transition-state theory on optB88-vdW//r2SCAN+rVV10 run on hydroxylated monoclinic HfO₂(1̄11) slab with a terminal OH density of 2.3 nm⁻² and a bridging OH density of 2.3 nm⁻², HfCl4 adsorbed on a full inhibitor layer of butanethiol (bound by BuSH + OH* → C4H9S* + H2O; 3.8 per nm²), less one molecule per cell,, at a gas pressure of 10 Pa, in a 1.31 nm² simulation cell (remark: not checked against measurements; with estimated vibrations) finished: common logarithm of the fraction of sites occupied by the intact molecule at equilibrium at 250 °C, disregarding reactions = 0.0
transition-state theory on optB88-vdW//r2SCAN+rVV10 run on TiN(100) (clean surface), MoO2Cl2 adsorbed on a full inhibitor layer of 1-octanethiol (bound by OctSH → C8H17S* + ½ H2; 5.6 per nm²), at a gas pressure of 10 Pa, in a 1.78 nm² simulation cell (remark: not checked against measurements; its electronic state is in doubt; with estimated vibrations) finished: common logarithm of the fraction of sites occupied by the intact molecule at equilibrium at 400 °C, disregarding reactions = -10.1
transition-state theory on r2SCAN+rVV10 run on bare (110) face of tungsten, dimethylbis(methylcyclopentadienyl)hafnium adsorbed on a full inhibitor layer of acetic acid (bound by AcOH → C2H3O2* + ½ H2; 7.4 per nm²), less one molecule per cell,, at a gas pressure of 10 Pa, in a 1.48 nm² simulation cell (remark: not checked against measurements; its electronic state is in doubt; with estimated vibrations) finished: common logarithm of the fraction of sites occupied by the intact molecule at equilibrium at 250 °C, disregarding reactions = -11.0
transition-state theory on ωB97M-V//r2SCAN+rVV10 run on a-SiO₂ with a surface OH coverage of 4.1 per nm², tris(methylcyclopentadienyl)yttrium adsorbed, at a gas pressure of 10 Pa, in a 1.45 nm² simulation cell (remark: not checked against measurements; one patch of a glass that a learned potential made; the slab has a lower form) finished: common logarithm of the fraction of sites occupied by the intact molecule at equilibrium at 250 °C, disregarding reactions = -1.7
transition-state theory on rev-vdW-DF2//r2SCAN+rVV10 run on bare (111) face of copper, tris(dimethylamino)silane adsorbed on a full inhibitor layer of aniline (bound by aniline → C6H6N* + ½ H2; 5.4 per nm²), at a gas pressure of 10 Pa, in a 1.48 nm² simulation cell (remark: not checked against measurements; with estimated vibrations) finished: common logarithm of the fraction of sites occupied by the intact molecule at equilibrium at 250 °C, disregarding reactions = -11.6